Simulation summary

TiMgS3 (P1), applied [100]–[010] shear of +0.75%; DFT-LDA (remark: doubtful: the gap is so narrow that the bands may be crossed or inverted); calculated lowest direct bandgap: 0.129 eV